{"formula": "tetragonal HfO₂:Ca,W (P42/nmc, 6.25% Ca and 6.25% W relative to all cations)", "case": "σ = 0, single SQS configuration, Hf₂₈Ca₂W₂O₆₄", "xc": "hybrid DFT (HSE06)", "remark": "not checked against measurements; the tetragonal cell is distorted, and is tetragonal only on average", "mean optical permittivity": 4.40}